LaAl2B3O9 [P321], gap: HSE06, wavelength: 589, thickness: 500 by r2SCAN with independent particles and HSE06's gap -> IPA optical dielectric constant 2.98
As2O3 [Fdd2], gap: HSE06, wavelength: 589, thickness: 500 by r2SCAN+rVV10 with independent particles and HSE06's gap -> IPA optical dielectric constant 3.35
W2LaNaO8 [I-4], gap: HSE06, wavelength: 589, thickness: 500 by r2SCAN with independent particles and HSE06's gap -> IPA optical dielectric constant 3.90
ScHCl2 [P63/mmc], gap: HSE06, wavelength: 589, thickness: 500 by r2SCAN+rVV10 with independent particles and HSE06's gap -> IPA optical dielectric constant 4.43
Hf7O8N4 [P1], gap: HSE06, wavelength: 589, thickness: 500 by r2SCAN+rVV10 with independent particles and HSE06's gap -> IPA optical dielectric constant 5.27
In4SbP3 [P-4m2], gap: HSE06, wavelength: 589, thickness: 500 by r2SCAN with independent particles and HSE06's gap -> IPA optical dielectric constant 11.03
AgTmTe2 [P3m1], gap: HSE06, wavelength: 589, thickness: 500 by PBE with independent particles and HSE06's gap -> IPA optical dielectric constant 8.84
AgNa3S2 [Ibam], gap: HSE06, wavelength: 2000, thickness: 500 by r2SCAN+rVV10 with independent particles and HSE06's gap -> IPA optical dielectric constant 3.96